Calculated properties

Within HSE, the F-vacancy pair (FO–VO) in rutile GeO₂ [P4₂/mnm, No. 136] (charge 0, spin 1/2, about C2v symmetry, nucleus: Ge with 4 O at 1.87 to 1.99 Å, with the most spin, mean of 2 alike) is found to have a ⁷³Ge quadrupolar coupling constant of 54.9 MHz, a ηQ of 0.47, an integrated spin magnetization in the atom's Voronoi volume of 0.272 electrons, a net s-electron spin within the atom's projector augmented-wave sphere of 0.226 electrons, a Np↑ − Np↓ in the atom's PAW sphere of 0.039 electrons and a Nd↑ − Nd↓ in the atom's PAW sphere of 0.002 electrons.